the reactant complex of the gas-phase ligand exchange TiH2Cl2 + BH3 → TiH3Cl + BH2Cl, singlet by ωB97X-D3(BJ) -> distance between the B and Cl atoms that become bonded in the reaction 3.69 angstrom, MBO(B–Cl) for the bond formed during the reaction 0.00
ligand-exchange pathway from BCl2CH2CH3 + Zn(C2H5)2 to BCl(CH2CH3)2 + Zn(C2H5)Cl in the gas phase by ωB97X-D3(BJ) -> internuclear separation of the reacting B–Cl bond in the first reactant 1.75 angstrom, B–Cl Mayer bond order in the first reactant (reacting bond) 1.31, Hirshfeld stockholder charge of the first reactant's boron atom 0.18 e, Zn–C bond length (reacting bond, second reactant) 1.96 angstrom, Zn–C Mayer bond order in the second reactant (reacting bond) 0.97, Hirshfeld charge of the zinc atom in the second reactant 0.48 e
activated complex through which MoO2Cl2 and BBr3 exchange ligands in the gas phase to form MoO2BrCl and BBr2Cl, step 1 of 2 along the singlet reaction coordinate by ωB97X-D3(BJ) -> distance between the B and Cl atoms that become bonded in the reaction 2.32 angstrom, MBO(B–Cl) for the bond formed during the reaction 0.41